First-principles data

## bare Pnma-NiSi(010) (shortest cell edge along b), surface Ni atom (bonded to H and 4 Si, and to Si of the adsorbate; 0.1 Å above the adsorbate-free surface's top heavy atom) beside reacted SiH4 (split into SiH3 (on Ni and Si) and H (on Si)), surface coverage 0.89 nm⁻²
PBEsol ΔSCF on r2SCAN+rVV10 geometries results
remark: its lab check passed, but had no case like this; the thin slab distorts; the surface is metastable, as it has a lower form; other products may be lower
core-level Ni 2p3/2 binding-energy shift (relative to the substrate's own line): -0.47 eV